Relaxed structures from a DFT study of interstitial O near the interface of amorphous Al2O3 on monolayer MoS2

They can include metastable forms and reference structures, such as a clean host or a free molecule. Learned potentials proposed many of the starting structures, and made any amorphous part.

A periodic cell (Al60H8Mo16O95S32, charge -2), relaxed in HSE06+D3(BJ):
211
Lattice="12.6898 0 0 0 10.9897 0 0 0 19.6064" pbc="T T T"
S 0.708 7.164 1.479
S 3.886 1.733 1.566
S 7.051 1.726 1.599
S 10.207 1.728 1.6
S 2.284 4.458 1.589
S 5.471 4.483 1.578
S 8.633 4.479 1.593
S 11.796 4.484 1.607
S 3.883 7.234 1.572
S 7.058 7.231 1.598
S 10.229 7.235 1.608
S 2.223 9.963 1.645
S 5.453 9.972 1.587
S 8.652 9.965 1.607
S 0.666 1.749 1.668
S 11.828 9.961 1.681
Mo 5.453 0.815 3.123
Mo 8.634 0.808 3.14
Mo 2.303 0.893 3.136
Mo 3.897 3.554 3.116
Mo 7.045 3.568 3.129
Mo 10.195 3.555 3.142
Mo 2.269 6.311 3.096
Mo 5.464 6.304 3.121
Mo 8.634 6.299 3.134
Mo 11.859 6.332 3.13
Mo 3.874 9.051 3.12
Mo 7.049 9.066 3.132
Mo 11.784 0.87 3.169
Mo 0.697 3.582 3.153
Mo 0.684 8.84 3.176
Mo 10.218 9.05 3.164
S 2.251 9.981 4.619
S 3.893 1.744 4.67
S 7.037 1.73 4.666
S 10.194 1.741 4.691
S 0.696 1.757 4.685
S 2.313 4.488 4.652
S 5.46 4.481 4.661
S 8.623 4.478 4.677
S 11.794 4.503 4.657
S 0.752 7.136 4.693
S 3.873 7.22 4.652
S 7.046 7.229 4.66
S 10.218 7.213 4.686
S 5.445 9.972 4.661
S 8.629 9.969 4.689
S 11.832 9.977 4.688
O 0.975 6.951 6.17
H 2.189 10.702 6.617
H 8.188 7.042 6.797
H 8.775 1.543 6.974
O 11.3 3.445 7.309
H 3.156 2.284 7.394
O 2.192 2.597 7.426
O 2.195 10.861 7.575
O 11.47 6.427 7.733
O 8.412 6.899 7.727
O 10.404 9.087 7.737
O 12.214 0.617 7.847
O 9.277 1.507 7.787
O 4.691 2.092 7.827
O 0.528 8.875 7.914
Al 11.027 1.95 8.041
O 6.618 4.571 8.026
O 3.834 4.856 8.062
O 0.957 5.254 8.144
Al 0.558 7.055 8.059
Al 11.917 4.754 8.204
Al 10.12 7.471 8.208
O 4.925 9.999 8.215
Al 1.197 1.315 8.28
O 2.671 7.623 8.302
Al 11.819 9.87 8.265
Al 5.219 3.655 8.415
Al 2.218 4.106 8.402
Al 2.161 9.296 8.477
Al 7.055 6.085 8.635
O 5.581 7.156 8.571
Al 5.25 0.657 8.655
Al 3.911 6.49 8.735
O 6.84 1.193 9.205
O 0.393 2.711 9.281
Al 5.544 8.793 9.273
Al 8.592 1.479 9.469
O 2.194 1.102 9.733
O 10.583 1.926 9.79
O 11.465 4.674 9.921
O 10.007 7.143 9.913
O 0.095 7.257 9.917
O 2.653 3.804 10.083
O 11.918 9.936 10.06
O 9.251 0.004 10.215
O 5.249 3.474 10.221
O 2.015 9.647 10.226
O 7.503 6.194 10.348
O 6.839 9.322 10.309
O 4.796 0.554 10.459
O 3.687 6.198 10.496
Al 1.641 2.512 10.634
O 8.002 2.628 10.701
Al 11.746 3.028 10.691
Al 11.449 6.285 10.708
O 4.528 8.667 10.734
Al 10.987 0.254 10.821
Al 3.067 0.125 10.891
Al 6.192 1.977 10.855
Al 0.438 8.757 10.859
Al 3.972 4.501 11.094
Al 8.15 10.075 11.16
Al 8.876 7.112 11.336
O 12.37 1.212 11.42
Al 3.348 7.631 11.537
Al 5.549 9.982 11.665
O 0.519 3.308 11.828
Al 6.76 5.625 11.822
O 9.117 8.798 11.869
O 6.98 0.208 11.998
O 2.503 1.675 12.128
Al 8.8 3.154 12.132
O 10.541 3.423 12.09
O 10.159 6.145 12.091
O 1.672 7.898 12.051
O 12.498 5.697 12.254
O 11.99 8.417 12.331
O 5.228 5.021 12.356
O 3.809 10.338 12.365
O 10.493 10.805 12.54
O 5.793 2.312 12.616
O 2.841 4.368 12.592
O 7.628 4.329 12.702
O 7.685 6.799 12.767
Al 0.631 1.629 12.868
Al 0.976 4.469 13.095
Al 10.913 4.889 13.074
Al 0.416 7.159 13.106
O 6.13 9.059 13.12
Al 10.498 9.099 13.055
O 8.735 1.816 13.239
O 3.951 7.208 13.199
Al 6.998 1.264 13.601
Al 3.131 2.732 13.613
O 1.282 0.065 13.683
Al 10.245 1.074 13.709
Al 5.983 3.824 13.73
Al 3.026 10.851 13.789
Al 3.432 5.618 13.9
O 11.923 1.57 14.105
O 1.406 2.881 14.137
Al 8.065 5.693 14.094
O 1.562 5.901 14.085
Al 4.833 8.442 14.095
O 12.143 4.369 14.321
O 9.585 4.747 14.291
O 4.234 3.905 14.512
O 9.406 8.617 14.478
O 3.667 1.284 14.59
O 12.08 7.158 14.655
Al 7.418 9.159 14.719
O 6.778 2.609 14.817
O 6.507 5.251 14.79
O 6.887 10.911 14.776
O 3.578 9.532 14.857
O 11.624 9.767 14.888
Al 0.181 10.97 15.044
O 9.714 0.451 15.218
Al 12.52 2.84 15.388
O 5.955 8.281 15.433
O 3.712 6.024 15.642
Al 12.662 5.651 15.664
O 8.416 6.523 15.712
Al 10.039 7.153 15.762
Al 9.818 4.36 16.031
Al 12.485 8.385 15.96
Al 9.979 9.818 16.012
O 1.102 9.613 16.062
O 0.457 1.291 16.235
O 10.726 2.838 16.243
Al 4.03 1.418 16.333
Al 4.22 4.433 16.369
O 10.929 5.69 16.374
Al 2.815 9.551 16.44
O 8.189 9.628 16.39
O 0.59 4.127 16.501
Al 7.009 0.024 16.615
Al 6.914 2.753 16.576
Al 6.991 5.488 16.559
O 0.928 6.979 16.611
Al 9.777 1.408 16.685
O 3.254 2.936 16.73
O 10.848 8.36 16.749
O 5.668 1.301 16.849
O 8.24 4.12 16.768
Al 2.643 6.655 16.924
O 5.786 4.091 17.009
O 2.949 0.199 17.14
O 8.082 1.445 17.125
Al 5.507 8.09 17.122
O 3.583 8.174 17.245
O 10.506 0.005 17.47
Al 1.923 3.758 17.55
O 6.236 6.658 17.608
Al 1.32 0.792 17.663
O 5.903 9.775 17.659
O 2.892 5.17 17.813
H 11.288 10.851 18.034
O 1.487 2.358 18.548
H 5.507 10.149 18.451
O 0.308 10.733 18.545
H 1.087 2.339 19.442
H 0.452 10.325 19.398

A periodic cell (Al60H8Mo16O95S32, charge +1, net moment 1 μB), relaxed in HSE06+D3(BJ):
211
Lattice="12.6898 0 0 0 10.9897 0 0 0 19.6064" pbc="T T T"
S 4.548 0.933 1.505
S 7.712 0.919 1.53
S 2.949 3.675 1.533
S 6.124 3.665 1.51
S 9.3 3.661 1.532
S 1.348 6.399 1.524
S 4.532 6.388 1.489
S 7.709 6.41 1.515
S 10.881 6.416 1.533
S 2.94 9.164 1.538
S 6.141 9.173 1.496
S 9.297 9.168 1.518
S 12.436 9.168 1.536
S 1.35 0.935 1.565
S 10.877 0.923 1.552
S 12.454 3.672 1.561
Mo 2.958 0.042 3.047
Mo 6.11 5.494 3.043
Mo 1.324 8.225 3.046
Mo 4.572 8.219 3.019
Mo 7.706 8.255 3.04
Mo 6.115 0.004 3.052
Mo 12.458 0 3.08
Mo 1.369 2.765 3.082
Mo 4.544 2.755 3.054
Mo 7.702 2.759 3.058
Mo 10.874 2.752 3.089
Mo 2.95 5.512 3.055
Mo 9.296 5.493 3.059
Mo 12.464 5.505 3.082
Mo 10.865 8.248 3.07
Mo 9.291 10.987 3.071
S 2.964 9.146 4.466
S 1.367 0.925 4.59
S 4.538 0.926 4.595
S 7.695 0.922 4.591
S 10.871 0.912 4.613
S 2.97 3.688 4.589
S 6.117 3.675 4.592
S 9.282 3.672 4.603
S 12.471 3.672 4.609
S 1.367 6.424 4.607
S 4.541 6.421 4.587
S 7.696 6.418 4.567
S 10.865 6.415 4.599
S 12.457 9.15 4.605
S 6.116 9.155 4.58
S 9.276 9.156 4.599
O 2.985 9.126 5.93
H 1.816 10.942 6.644
H 8.176 6.966 6.792
H 8.612 1.738 6.954
O 11.144 3.736 7.268
H 2.949 2.524 7.374
O 1.986 2.846 7.395
O 1.984 0.163 7.563
O 11.412 6.748 7.742
O 8.303 7.077 7.742
O 10.34 9.334 7.675
O 12.053 0.879 7.815
O 9.118 1.79 7.763
O 4.476 2.281 7.796
O 0.493 9.093 7.899
O 6.399 4.814 7.999
Al 10.881 2.237 8.053
O 3.639 5.044 8.077
O 0.833 5.547 8.067
Al 11.777 5.045 8.186
Al 10.013 7.745 8.232
Al 1.022 1.565 8.296
Al 11.762 10.1 8.255
Al 5.025 3.846 8.42
Al 2.01 4.314 8.442
Al 0.518 7.341 8.351
O 2.457 7.774 8.407
O 4.319 10.145 8.445
Al 2.249 9.58 8.475
Al 6.879 6.312 8.643
O 5.376 7.381 8.606
Al 4.938 0.853 8.714
Al 3.728 6.652 8.797
O 6.602 1.334 9.148
O 0.221 2.997 9.247
Al 8.355 1.673 9.421
Al 5.257 8.972 9.392
O 2.021 1.357 9.741
O 10.418 2.178 9.782
O 11.315 4.955 9.9
O 9.86 7.421 9.926
O 12.641 7.514 10.035
O 11.785 10.184 10.043
O 2.441 4.043 10.124
O 9.066 0.231 10.177
O 5.037 3.654 10.211
O 1.885 9.892 10.248
O 7.338 6.427 10.344
O 6.606 9.588 10.277
O 4.59 0.809 10.505
O 3.497 6.397 10.551
Al 1.423 2.742 10.657
O 7.774 2.813 10.663
Al 11.542 3.304 10.695
Al 10.817 0.497 10.795
Al 11.264 6.539 10.757
Al 2.865 0.379 10.945
Al 5.974 2.166 10.869
O 4.365 8.823 10.905
Al 0.308 9.053 10.918
Al 3.783 4.702 11.137
Al 7.947 10.316 11.128
Al 8.688 7.356 11.34
O 12.222 1.448 11.391
Al 3.159 7.789 11.646
O 0.305 3.557 11.834
Al 6.587 5.85 11.817
Al 5.355 10.201 11.754
O 8.904 9.045 11.857
O 6.785 0.417 12.011
O 2.298 1.917 12.146
Al 8.586 3.36 12.091
O 10.321 3.68 12.062
O 9.964 6.393 12.096
O 1.496 8.152 12.133
O 5.071 5.211 12.33
O 12.296 5.947 12.274
O 11.798 8.684 12.345
O 3.637 10.614 12.425
O 10.312 0.063 12.513
O 5.612 2.524 12.628
O 2.628 4.626 12.649
O 7.451 4.551 12.703
O 7.491 7.027 12.77
Al 0.425 1.858 12.879
Al 10.284 9.349 13.046
Al 0.747 4.706 13.113
Al 10.688 5.125 13.088
Al 0.185 7.415 13.132
O 8.536 2.042 13.224
O 5.935 9.269 13.188
O 3.74 7.375 13.332
Al 6.809 1.49 13.621
Al 2.911 2.954 13.626
O 1.084 0.292 13.707
Al 10.039 1.299 13.702
Al 5.822 4.049 13.697
Al 2.825 0.09 13.849
Al 3.127 5.836 14.024
O 11.716 1.799 14.102
O 1.191 3.116 14.145
Al 7.856 5.942 14.117
O 1.299 6.134 14.151
Al 4.628 8.659 14.158
O 11.919 4.598 14.321
O 9.381 5.012 14.315
O 4.068 4.108 14.492
O 9.196 8.883 14.482
O 3.421 1.533 14.663
O 11.826 7.404 14.669
Al 7.206 9.386 14.749
O 6.673 0.156 14.799
O 6.594 2.85 14.834
O 6.297 5.478 14.826
O 3.356 9.748 14.908
O 11.433 10.005 14.905
Al 12.646 0.243 15.049
O 9.508 0.681 15.216
Al 12.318 3.09 15.39
O 5.744 8.487 15.488
Al 12.473 5.901 15.664
O 8.216 6.788 15.724
O 3.371 6.081 15.833
Al 9.866 7.383 15.754
Al 9.647 4.601 16.042
Al 12.266 8.64 15.967
Al 9.753 10.047 16.017
O 0.24 1.544 16.238
O 10.535 3.07 16.25
Al 4.18 4.557 16.24
O 0.864 9.905 16.198
Al 3.805 1.673 16.4
O 10.745 5.928 16.404
O 7.968 9.866 16.423
O 0.406 4.371 16.482
Al 2.598 9.765 16.489
Al 6.798 0.267 16.628
Al 6.758 3 16.588
Al 6.84 5.754 16.599
O 0.7 7.268 16.616
Al 9.571 1.65 16.671
O 3.102 3.253 16.838
O 8.077 4.371 16.797
O 10.633 8.607 16.769
O 5.456 1.55 16.883
O 7.884 1.683 17.144
O 5.65 4.332 17.075
Al 2.361 6.847 17.109
O 2.742 0.433 17.213
Al 5.306 8.323 17.175
O 3.364 8.382 17.308
O 10.273 0.257 17.499
Al 1.706 4.061 17.597
Al 1.076 1.001 17.653
O 6.074 6.909 17.68
O 5.678 10.034 17.691
H 11.074 0.159 18.036
O 2.31 5.534 18.231
H 5.062 10.529 18.234
O 1.22 2.593 18.548
O 0.072 0.065 18.701
H 0.14 10.104 18.76
H 0.584 2.714 19.261

A periodic cell (Al60H8Mo16O94S32), relaxed in r2SCAN+rVV10:
210
Lattice="12.6898 0 0 0 10.9897 0 0 0 19.6064" pbc="T T T"
S 4.426 1.005 1.519
S 7.605 1.009 1.51
S 10.785 1.014 1.526
S 2.86 3.778 1.511
S 6.018 3.761 1.493
S 9.197 3.756 1.498
S 12.363 3.772 1.519
S 1.26 6.533 1.524
S 4.427 6.518 1.5
S 7.603 6.508 1.492
S 10.78 6.518 1.504
S 2.84 9.261 1.535
S 6.01 9.258 1.509
S 9.195 9.264 1.501
S 1.274 1 1.57
S 12.367 9.252 1.556
Mo 9.194 5.59 3.05
Mo 7.606 8.346 3.049
Mo 2.855 0.096 3.103
Mo 6.019 0.096 3.073
Mo 9.191 0.097 3.071
Mo 12.359 0.102 3.1
Mo 4.441 2.849 3.063
Mo 1.276 2.861 3.07
Mo 7.606 2.852 3.055
Mo 10.778 2.851 3.074
Mo 2.851 5.607 3.067
Mo 6.012 5.591 3.053
Mo 12.366 5.608 3.071
Mo 1.262 8.344 3.103
Mo 4.436 8.338 3.076
Mo 10.764 8.341 3.075
S 1.256 1.04 4.636
S 4.444 1.023 4.637
S 7.606 1.024 4.623
S 10.766 1.027 4.641
S 2.864 3.78 4.615
S 6.022 3.766 4.618
S 9.187 3.768 4.62
S 12.38 3.771 4.616
S 1.26 6.508 4.645
S 4.44 6.506 4.629
S 7.603 6.509 4.593
S 10.762 6.505 4.62
S 6.028 9.252 4.627
S 9.176 9.254 4.625
S 2.858 9.25 4.656
S 12.345 9.254 4.651
H 8.178 6.976 6.763
H 8.646 1.634 6.92
H 2.857 0.387 7.045
H 3.003 2.516 7.347
O 11.134 3.71 7.268
O 2.032 0.069 7.432
O 2.022 2.8 7.372
O 9.148 1.724 7.736
O 11.428 6.736 7.736
O 8.323 7.046 7.723
O 10.323 9.32 7.676
O 12.09 0.836 7.808
O 4.493 2.22 7.788
O 0.493 9.074 7.901
Al 10.898 2.192 8.011
O 6.431 4.761 8.005
O 3.656 4.994 8.055
O 0.845 5.517 8.051
Al 1.058 1.511 8.237
Al 11.781 5.021 8.159
Al 10.011 7.721 8.212
Al 11.754 10.072 8.237
Al 0.51 7.307 8.309
O 2.499 7.757 8.29
Al 5.045 3.804 8.399
Al 2.011 4.271 8.422
Al 2.219 9.539 8.437
O 4.401 10.125 8.367
Al 6.91 6.272 8.62
O 5.405 7.341 8.569
Al 5.021 0.81 8.703
Al 3.75 6.619 8.74
O 6.656 1.317 9.142
O 0.258 2.969 9.211
Al 5.308 8.94 9.345
Al 8.411 1.661 9.407
O 2.045 1.308 9.7
O 10.444 2.157 9.757
O 11.337 4.937 9.884
O 9.886 7.406 9.917
O 12.683 7.479 10.018
O 11.799 10.143 10.033
O 2.46 4.003 10.105
O 9.101 0.209 10.173
O 5.055 3.61 10.195
O 6.653 9.553 10.25
O 1.914 9.845 10.215
O 7.365 6.408 10.327
O 4.628 0.756 10.485
O 3.502 6.377 10.504
Al 1.439 2.693 10.627
O 7.809 2.798 10.656
Al 11.565 3.289 10.666
Al 11.292 6.519 10.748
Al 10.847 0.466 10.789
Al 2.892 0.346 10.92
Al 6.011 2.141 10.865
O 4.397 8.799 10.855
Al 0.328 9.021 10.907
Al 3.797 4.678 11.111
Al 7.982 10.29 11.121
Al 8.716 7.343 11.334
O 12.273 1.407 11.36
Al 3.19 7.77 11.618
Al 5.379 10.169 11.732
O 0.328 3.53 11.814
Al 6.61 5.831 11.801
O 8.943 9.028 11.866
O 6.809 0.397 11.995
O 2.333 1.887 12.114
Al 8.613 3.343 12.089
O 10.353 3.653 12.054
O 9.982 6.361 12.088
O 1.527 8.134 12.126
O 5.089 5.189 12.307
O 12.323 5.926 12.268
O 11.824 8.655 12.341
O 3.653 10.569 12.404
O 10.347 0.051 12.513
O 5.622 2.498 12.625
O 2.653 4.605 12.63
O 7.469 4.53 12.697
O 7.511 7.01 12.762
Al 0.448 1.827 12.866
Al 0.775 4.678 13.099
Al 10.712 5.1 13.09
Al 0.219 7.392 13.141
Al 10.326 9.341 13.078
O 8.552 2.021 13.221
O 5.958 9.24 13.169
O 3.775 7.35 13.306
Al 6.826 1.46 13.628
Al 2.948 2.922 13.609
O 1.108 0.262 13.681
Al 10.058 1.281 13.71
Al 5.839 4.029 13.701
Al 2.853 0.046 13.841
Al 3.157 5.817 14.017
O 11.74 1.779 14.091
O 1.225 3.084 14.13
Al 7.875 5.925 14.116
O 1.329 6.111 14.145
Al 4.663 8.624 14.156
O 11.946 4.567 14.32
O 9.399 4.981 14.317
O 4.086 4.088 14.494
O 9.201 8.855 14.489
O 3.449 1.497 14.651
O 11.847 7.368 14.674
O 6.691 0.122 14.803
O 6.616 2.827 14.835
O 6.313 5.462 14.817
Al 7.243 9.349 14.758
O 3.405 9.723 14.91
O 11.433 9.973 14.879
Al 12.686 0.182 15.043
O 9.515 0.656 15.219
Al 12.345 3.048 15.393
O 5.776 8.451 15.491
Al 12.49 5.863 15.679
O 8.227 6.766 15.731
O 3.399 6.079 15.821
Al 9.88 7.351 15.774
Al 12.291 8.601 15.985
Al 9.768 10.024 16.038
Al 9.662 4.561 16.052
O 0.911 9.836 16.089
O 0.268 1.495 16.235
O 10.558 3.033 16.251
Al 4.169 4.538 16.261
Al 3.815 1.638 16.4
O 10.759 5.891 16.412
O 7.984 9.834 16.44
O 0.427 4.334 16.488
Al 2.622 9.739 16.489
Al 6.808 0.234 16.645
Al 6.767 2.968 16.599
Al 6.848 5.725 16.604
O 0.715 7.221 16.633
Al 9.592 1.614 16.691
O 3.098 3.214 16.829
O 8.088 4.341 16.797
O 10.653 8.578 16.772
O 5.47 1.528 16.879
O 5.656 4.306 17.066
Al 2.388 6.829 17.117
O 2.744 0.406 17.212
O 7.899 1.652 17.152
Al 5.32 8.295 17.184
O 3.387 8.358 17.309
O 10.292 0.207 17.492
Al 1.72 4.033 17.621
Al 1.089 0.995 17.686
O 6.083 6.876 17.684
O 5.678 10.012 17.682
H 11.1 0.06 18.028
O 2.377 5.497 18.214
H 5.118 10.479 18.311
O 0.032 10.949 18.549
O 1.225 2.579 18.566
H 0.633 2.694 19.326
H 0.196 10.326 19.261
